Calculated properties

crystal  case  method  single-atom spring constant k_max along the stiffest direction with all other atoms clamped [eV/Å²]  self-force constant along the middle principal axis with the rest of the lattice frozen [eV/Å²]  on-site force constant along the softest direction (all other atoms fixed) [eV/Å²]
4H-SiC  complex of substitutional P on the C site and substitutional P on the Si site (P_C–P_Si), 4H polytype, charge 0, Cs symmetry, atom: the defect's P, with 3 C, 1 P and 3 Si as neighbours  r²SCAN  31.0  30.8  12.9
theta-Al₂O₃  complex of substitutional Si on the Al site and an O vacancy defect (Si_Al–Vac_O), charge -1, at a 3-fold site of O, C1 symmetry, atom: the defect's Si, with 3 O and 1 Al as neighbours  r²SCAN  26.7  25.1  16.7